DFT results

Within r2SCAN+rVV10 with independent particles and HSE06's gap, In2BaSb4 (space group Pnma, #62) is found to have a polarization-dependent absorption edge shift of 0.26 eV, an independent-particle electronic dielectric constant of 20.03, a theoretical maximum solar cell efficiency for a film 500 nm thick of 14.7 % and a linear absorption coefficient at a wavelength of 589 nm of 62.11 per μm.
Ba2N (space group R-3m, #166) was studied in r2SCAN, where its e-ph-limited resistivity at room temperature, minimised over current direction equals 45.16 μΩ-cm.
Within r2SCAN, the SnInCuSe4(100) surface (space group I-4, #82) is found to have an ionization potential (IP) of 5.63 eV.
Within r2SCAN, CoLaSi3 (space group I4mm, #107) is found to have a plasma energy ħω_p (r2SCAN) of 3.84 eV, an electrical resistivity of a square nanowire 8 nm wide at room temperature (r2SCAN) of 44.0 μΩ-cm, a phonon contribution to the electrical resistivity at 77 K (Ziman formula) of 2.77 μΩ-cm, a Drude momentum relaxation time at room temperature calculated with r²SCAN of 12.0 fs, a r2SCAN phonon-limited TCR at room temperature of 0.398 % per K and a r2SCAN electrical resistivity anisotropy ratio (max/min) of 1.22.
Within r2SCAN, stannite InZn2CuS4 (space group I-42m, #121) is found to have a net spin moment of 0.00 μB/atom.
HfMgO3 (space group R-3, #148) (temperature: 300) was studied in Boltzmann equation in r2SCAN, where its κl,avg (300 K, phonon BTE, r2SCAN) equals 9.40 W m⁻¹ K⁻¹, its κ_lat along the lowest-conductivity axis (T = 300 K, r²SCAN) equals 9.34 W m⁻¹ K⁻¹, its κL anisotropy (max/min) at room temperature from the r²SCAN phonon BTE equals 1.02, its average frequency-normalised phonon linewidth at room temperature (Boltzmann transport, r2SCAN) equals 1.74 % and its r2SCAN BTE coherent share of κ_lat at room temperature equals 3.32 %.
Within r2SCAN+rVV10, the KSiH3(210) surface (space group Pnma, #62) is found to have a surface energy γ of 0.22 J/m².
Within an optimally tuned hybrid with spin-orbit coupling, Ca3GeN3 (space group R-3, #148) is found to have a calculated band-gap energy of 1.47 eV.